hybrid DFT (HSE06) predicts that the (10-10) surface of Cs2SnHgBr6 in R-3 (9.2 Å film) (remark: doubtful: the cells may differ in a second way, such as a distortion that only some of them made, so their differences needn't come from the stated change) has a theoretical direct gap Eg,dir of 3.146 eV.

r2SCAN+rVV10 gives the MoNi2 (10-10) surface in P6/mmm, #191 (10.5 Å thick film) a surface energy per unit area of 3.25 J m-2.

DFT (PBEsol) predicts that an aluminum substitutional on silicon (Al_Si) in V3Mo3Si2 in R32, #155 (1 in every 8 substituted) has a ΔE_sub of 1.15 eV.

DFT (r2SCAN) gives the (100) surface of PdCu5 in Cmmm (3.7 Å film) a work function Φ of 4.80 eV.

TPSS gives Sc3Ti3FeBi2 in P-62m, #189 a D(E) averaged from about 0.4 eV below to about 0.4 eV above EF of 1.003 states/eV per atom, a spin polarisation near the Fermi level of 5.54 % and a maximum local spin moment of 1.363 μB.

hybrid DFT (HSE06) predicts that a slab model of the (001) surface of YCoAl2 (approximately 14 Å thick, with Ga on the outermost Al sites) has a theoretical energy band gap of 0.00 eV.

r2SCAN+SOC predicts that a titanium substitutional on zirconium (TiZr) (8-fold site) in Zr5Pb3 in P6_3/mcm, #193 (1 in every 20 substituted) has a D(E) averaged from about 0.4 eV below to about 0.4 eV above EF of 0.666 states/eV per atom.

DFT (PBEsol) predicts that a slab model of the (010) surface of CdNiF4 (~10 Å slab cut parallel to {110} of the tetragonal parent structure, with Cl occupying the outermost F sites) has a VBM depth below vacuum of 5.88 eV.

hybrid DFT (HSE06) predicts that a molybdenum substitutional on silicon (MoSi) in Co3Si in P6_3/mmc, #194 (1 in every 6 substituted) (remark: doubtful: a missing or small moment may come from starting with too little spin, or none) has a D(E) averaged from about 0.4 eV below to about 0.4 eV above EF of 0.524 states/eV per atom.

hybrid DFT (HSE06) predicts that the MgZn2Se3 (100) surface in I-4m2, #119 (4.0 Å thick film) has a mean distance to the closest neighbouring atom of 2.403 angstrom, a film thickness t from the outermost nuclear positions of 2.759 angstrom and a shortest interatomic distance of 2.372 angstrom.

optB86b-vdW predicts that the (001) surface of PuSb in Fm-3m (9.2 Å film) has a D(E) averaged from about 0.2 eV below to about 0.2 eV above EF of 4.714 states/eV per atom, a spin polarisation near the Fermi level of 97.70 % and a maximum local spin moment of 5.091 μB.

hybrid DFT (HSE06) gives a tantalum substitutional on zirconium (TaZr) in Hf3ZrBi2P2 in P3m1, #156 (1 in every 4 substituted) a D(E) averaged from about 0.4 eV below to about 0.4 eV above EF of 0.215 states/eV per atom.

optB86b-vdW gives an arsenic substitutional on sulfur (AsS) (next to 1 Th) in Cs2BaThS4 in P2/m, #10 (doped with 25% arsenic) (remark: doubtful: the moment doesn't fit the electron count, so bands are partly filled on this k-mesh) a total spin magnetic moment of the cell of 0.600 μB and a maximum local spin moment of 0.202 μB.

DFT (r2SCAN) gives an arsenic substitutional on sulfur (AsS) (site 2 of 5) in Pb8S5Se3 in Pm, #6 (1 in every 10 substituted) (remark: doubtful) a ΔE_sub of 1.77 eV.

r2SCAN-L predicts that LaY3Zn3Ga in R3m, #160 (remark: doubtful: it includes the strain energy of another functional's geometry) has an enthalpy of mixing ΔH_mix from the R-3m end members La4Zn3Ga and Y4Zn3Ga of 20.96 meV per atom.

HSE06+D3(BJ) gives I substituting for Te (site 2 of 3) in HfPd2Te6 in P-3m1 (1 in 24) a D(E) averaged from about 0.4 eV below to about 0.4 eV above EF of 0.376 states/eV per atom.